4H-silicon carbide, carbon monovacancy (V_C), 4H, C(h) site, q = +2
functional: HSE06 (partly with r²SCAN force constants) + T-matrix
remark: not checked against measurements; the defect's scattering is probably a little low; a charged defect's resonance can depend on the cell's size; from a small supercell, whose images affect the defect strongly; a lower structure may have been missed; this charge state may not be the stable one
lowest phonon scattering resonance frequency (sharp or broad) from phase-shift analysis: 5.5 THz